First-principles data

Cs<sub>2</sub>PtF<sub>4</sub>Cl<sub>2</sub> (I4/mmm), (100)-oriented surface, 3.5 Å thick film by DFT-PBEsol → ionization potential (IP) 6.4 eV
CsLiZrF<sub>6</sub> (P312), (11-20)-oriented surface, 8.2 Å thick film by BEEF-vdW → ionization potential (IP) 7.3 eV
Sr3CoC3N3 (P63/m), (0001) surface, 5.3 Å film by DFT-r2SCAN → ionization potential (IP) 2.3 eV
Sr2Cu2ZnO2Se2 (I4/mmm), (100) surface, 8.1 Å film by r2SCAN+D3(BJ)-ATM → ionization potential (IP) 3.9 eV